Simulation summary

compound & symmetry & theory & result \\
\hline
Ga$_{3}$Nb$_{2}$Sc$_{4}$N$_{3}$ & C2/c & r2SCAN & mean Bader basin volume (Sc) 10.4 Å³; mean Bader basin volume (Nb) 14.9 Å³; mean Bader basin volume (Ga) 24.0 Å³; mean Bader basin volume (N) 12.5 Å³ \\
PtLa$_{6}$As$_{2}$S$_{3}$ & C2/m & r2SCAN+rVV10 & mean Bader basin volume (La) 22.6 Å³; mean Bader basin volume (Pt) 34.5 Å³; mean Bader basin volume (As) 33.6 Å³; mean Bader basin volume (S) 29.3 Å³ \\
MnSrC & P4/nmm & r2SCAN+rVV10 & mean Bader basin volume (Sr) 25.3 Å³; mean Bader basin volume (Mn) 9.9 Å³; mean Bader basin volume (C) 17.4 Å³ \\
Ag$_{2}$BaTe$_{2}$Se$_{6}$ & P$\bar{1}$ & r2SCAN+rVV10 & mean Bader basin volume (Ag) 20.3 Å³; mean Bader basin volume (Ba) 27.1 Å³; mean Bader basin volume (Te) 24.2 Å³; mean Bader basin volume (Se) 30.6 Å³ \\
silver orthoborate & R$\bar{3}$c & r2SCAN & mean Bader basin volume (Ag) 18.5 Å³; mean Bader basin volume (B) 1.6 Å³; mean Bader basin volume (O) 12.7 Å³ \\
NbAgCs$_{2}$Se$_{4}$ & Fddd & r2SCAN+rVV10 & mean Bader basin volume (Cs) 39.2 Å³; mean Bader basin volume (Ag) 23.0 Å³; mean Bader basin volume (Nb) 15.3 Å³; mean Bader basin volume (Se) 39.7 Å³ \\
CrCa$_{2}$F$_{8}$ & P$\bar{1}$ & r2SCAN+U & mean Bader basin volume (Ca) 11.4 Å³; mean Bader basin volume (Cr) 6.3 Å³; mean Bader basin volume (F) 14.2 Å³ \\
CaCr3(BO3)4 & R32 & r2SCAN+U & mean Bader basin volume (Ca) 11.7 Å³; mean Bader basin volume (Cr) 7.4 Å³; mean Bader basin volume (B) 1.5 Å³; mean Bader basin volume (O) 12.7 Å³ \\
YAg(SO4)2 & P21/m & r2SCAN & mean Bader basin volume (Ag) 20.3 Å³; mean Bader basin volume (Y) 12.3 Å³; mean Bader basin volume (S) 3.4 Å³; mean Bader basin volume (O) 15.0 Å³ \\
Cr$_{3}$BaCsF$_{12}$ & C2/c & r2SCAN+U & mean Bader basin volume (Cs) 38.8 Å³; mean Bader basin volume (Ba) 24.3 Å³; mean Bader basin volume (Cr) 7.4 Å³; mean Bader basin volume (F) 14.7 Å³ \\
Ni$_{3}$MnLa$_{2}$As$_{4}$ & P$\bar{4}$m2 & r2SCAN & mean Bader basin volume (La) 20.7 Å³; mean Bader basin volume (Mn) 12.9 Å³; mean Bader basin volume (Ni) 13.6 Å³; mean Bader basin volume (As) 20.5 Å³ \\
SnZr$_{8}$ & I4/mmm & r2SCAN & mean Bader basin volume (Zr) 21.9 Å³; mean Bader basin volume (Sn) 30.4 Å³ \\
Ni$_{2}$FeW & I4/mmm & r2SCAN & mean Bader basin volume (W) 14.2 Å³; mean Bader basin volume (Fe) 10.6 Å³; mean Bader basin volume (Ni) 11.5 Å³ \\
FeHfTaO6 & P42nm & r2SCAN+U & mean Bader basin volume (Fe) 7.7 Å³; mean Bader basin volume (Hf) 9.9 Å³; mean Bader basin volume (Ta) 9.0 Å³; mean Bader basin volume (O) 13.0 Å³ \\
Sr5Ru2N6 & C2/c & r2SCAN & mean Bader basin volume (Sr) 18.7 Å³; mean Bader basin volume (Ru) 15.4 Å³; mean Bader basin volume (N) 17.6 Å³ \\
Ca2Ag6P5 & I4/mmm & r2SCAN & mean Bader basin volume (Ca) 14.1 Å³; mean Bader basin volume (Ag) 18.8 Å³; mean Bader basin volume (P) 21.1 Å³ \\
Sn$_{4}$In$_{5}$Mg & P4/mmm & r2SCAN & mean Bader basin volume (Mg) 9.2 Å³; mean Bader basin volume (In) 27.2 Å³; mean Bader basin volume (Sn) 29.3 Å³ \\
B2 YZn & Pm-3m & r2SCAN & mean Bader basin volume (Y) 17.6 Å³; mean Bader basin volume (Zn) 27.8 Å³ \\
Mg$_{5}$Ca & P6/mmm & r2SCAN & mean Bader basin volume (Ca) 18.6 Å³; mean Bader basin volume (Mg) 18.9 Å³ \\
Pt$_{3}$TiCa$_{2}$Ge$_{4}$ & P$\bar{4}$m2 & r2SCAN & mean Bader basin volume (Ca) 13.6 Å³; mean Bader basin volume (Ti) 11.5 Å³; mean Bader basin volume (Pt) 25.5 Å³; mean Bader basin volume (Ge) 18.5 Å³ \\
Er$_{2}$SiO$_{4}$S & Cmce & r2SCAN & mean Bader basin volume (Er) 13.1 Å³; mean Bader basin volume (Si) 2.7 Å³; mean Bader basin volume (O) 13.7 Å³; mean Bader basin volume (S) 27.1 Å³ \\
W$_{3}$V$_{4}$Nb & Pmmm & r2SCAN & mean Bader basin volume (Nb) 16.4 Å³; mean Bader basin volume (V) 10.8 Å³; mean Bader basin volume (W) 19.4 Å³ \\
polar Dion–Jacobson phase Nb$_{2}$NdCsO$_{7}$ & - & r2SCAN & mean Bader basin volume (Cs) 33.1 Å³; mean Bader basin volume (Nd) 15.5 Å³; mean Bader basin volume (Nb) 9.4 Å³; mean Bader basin volume (O) 14.5 Å³ \\
La4PdGa3 & Pmm2 & r2SCAN & mean Bader basin volume (La) 26.3 Å³; mean Bader basin volume (Pd) 28.2 Å³; mean Bader basin volume (Ga) 28.3 Å³ \\
Ca2Pd2Cd & Immm & r2SCAN & mean Bader basin volume (Ca) 14.7 Å³; mean Bader basin volume (Pd) 28.8 Å³; mean Bader basin volume (Cd) 26.2 Å³ \\
NiCu$_{2}$Te$_{3}$ & P2$_{1}$/m & r2SCAN+rVV10 & mean Bader basin volume (Cu) 13.0 Å³; mean Bader basin volume (Ni) 12.0 Å³; mean Bader basin volume (Te) 30.3 Å³ \\
Ga$_{3}$Ir$_{2}$Ni$_{3}$ & Cmmm & r2SCAN & mean Bader basin volume (Ni) 11.3 Å³; mean Bader basin volume (Ir) 17.9 Å³; mean Bader basin volume (Ga) 10.6 Å³ \\
PtRhFeTi & I$\bar{4}$m2 & r2SCAN & mean Bader basin volume (Ti) 9.0 Å³; mean Bader basin volume (Fe) 11.2 Å³; mean Bader basin volume (Rh) 16.9 Å³; mean Bader basin volume (Pt) 19.6 Å³ \\
La2Rh7 & R-3m & r2SCAN & mean Bader basin volume (La) 19.8 Å³; mean Bader basin volume (Rh) 17.3 Å³ \\
FrH2Cl3 & C2/c & r2SCAN+rVV10 & mean Bader basin volume (Fr) 41.1 Å³; mean Bader basin volume (H) 3.0 Å³; mean Bader basin volume (Cl) 33.0 Å³ \\
VCdF$_{6}$ & P$\bar{1}$ & r2SCAN+U & mean Bader basin volume (Cd) 14.3 Å³; mean Bader basin volume (V) 6.4 Å³; mean Bader basin volume (F) 14.8 Å³ \\
YLa$_{6}$Te$_{8}$ & Fm$\bar{3}$m & r2SCAN+rVV10 & mean Bader basin volume (La) 24.4 Å³; mean Bader basin volume (Y) 17.5 Å³; mean Bader basin volume (Te) 45.5 Å³ \\